[harmonic phonons (r2SCAN+U, with PBEsol's Born charges)] Gd3CuO6 [P-1]: minimum phonon frequency over cell-doubling q-points calculated with r2SCAN+U (negative values indicate imaginary modes) = -34 cm⁻¹, r2SCAN+U maximum zone-center phonon frequency without the nonanalytic correction = 629 cm⁻¹, lowest phonon frequency ω_min in r2SCAN+U (negative if imaginary, otherwise set to 0) = -34 cm⁻¹, r2SCAN+U frequency of the lowest zone-center optical mode (imaginary reported as negative) = 73 cm⁻¹, maximum phonon frequency ω_max calculated with r²SCAN+U = 648 cm⁻¹, minimum r2SCAN+U frequency over Γ-point optical phonons and cell-doubling zone-boundary phonons = -34 cm⁻¹